Calculated properties

When a free-standing (112) slab of tetragonal (P42/nmc) ZrO2 with 8 cation layers (indices for (a, b, c) = (3.6, 3.6, 5.2) Å, 3 HF(ads) per 37 Å² on each side) is calculated with LDA on r2SCAN+rVV10 geometries (remark: not checked against measurements; it may have no barrier to the lower form; only metastable), the surface formation energy (mean of both faces, relative to the crystal and free HF at 0 K) is -1.13 J/m2, the total energy referenced to the bulk monoclinic (P21/c) crystal and isolated HF molecules at T = 0 K is -271.8 meV per cation and the mean HF uptake energy per molecule, relative to the adsorbate-free film (negative if downhill) is -2.254 eV.

We ran r2SCAN+rVV10 on a free-standing (010) film of 6 cation layers cut from monoclinic (P21/c) HfO2 (at -3% biaxial strain, bare) (remark: not checked against measurements) and found that its surface formation energy (mean of both faces, relative to the equally strained crystal) is 1.83 J/m2, its excess energy over the strain-free bulk monoclinic polymorph (P21/c) is 527.1 meV per cation, its parent-crystal energy at the film's strain, referenced to the bulk monoclinic P21/c phase at zero strain is 54.0 meV per cation and its absolute difference in E_vac between the top and bottom surfaces is 0.00 eV.

We ran LDA on r2SCAN+rVV10 geometries on a freestanding (001)-oriented rutile TiO2 (P42/mnm) film 10 cation layers thick (both in-plane lattice parameters strained by +2%, bare faces) (remark: not checked against measurements) and found that its surface formation energy (mean of both faces, relative to the equally strained crystal) is 1.56 J/m2 and its absolute difference in E_vac between the top and bottom surfaces is 0.03 eV.

We ran r2SCAN+rVV10 on a free-standing (101) slab of tetragonal (P42/nmc) Hf0.5Zr0.5O2 with 5 cation layers (bare slab biaxially strained by -3%, Hf and Zr on alternating cation planes, indices based on a 3.6 × 3.6 × 5.2 Å unit cell) (remark: not checked against measurements) and found that its surface formation energy (mean of both faces, relative to the equally strained crystal) is 1.39 J/m2, its excess energy over the strain-free bulk monoclinic polymorph (P21/c) is 475.5 meV per cation, its parent-crystal energy at the film's strain, referenced to the bulk monoclinic P21/c phase at zero strain is 106.5 meV per cation and its vacuum-level shift on going from the negatively to the positively polarised face is -0.56 eV.

We ran GGA-PBEsol on Ru(2-1-10) (space group P63/mmc) (miscut from (10-10), no reconstruction, short first interlayer spacing on the terrace, second-lowest-energy step-edge termination (PBEsol), minimum coordination number 5 at Ru) (remark: not checked against measurements) and found that its surface formation energy is 3.99 J/m2.

When TaSi2(10-11) (space group P6422) (outer planes as cut: Si/Si/Si/Si at depths of 0.0/0.6/0.7/1.3 Å) is calculated with r2SCAN+rVV10//rev-vdW-DF2 (remark: not checked against measurements), the surface formation energy (at mid-range chemical potentials) is 2.44 J/m2.